At the ωB97M-V//r2SCAN+rVV10 level, the reaction PhSH → SPh* + H* (by S-H scission, opening one of the surface's Si-O bonds; PhSH = benzenethiol) on methylated amorphous SiO2 (a model of SiOCH), with 2.8 Si-CH3 and 1.4 OH per nm² (1.45 nm² cell) (remark: r2SCAN+rVV10 missed its lab check on barriers; one patch of a glass that a learned potential made; the saddle may be that of another motion; the slab may have a lower form) shows a reaction barrier from the adsorbed state of 2.23 eV and a transition-state energy relative to the separated reactants of 1.35 eV.

At the RPBE//r2SCAN+rVV10 level, the reaction NH3(g) → NH2* + H* (dissociative adsorption) at the two atoms of one dimer (bare Si and bare Si) on otherwise H-covered Si(001)-2×1 (2.36 nm² cell) (remark: r2SCAN+rVV10 missed its lab check on barriers) shows an energy barrier measured from the adsorbed state of 0.79 eV, a transition-state energy relative to the separated reactants of -0.13 eV and an activation energy for the back reaction of 1.72 eV.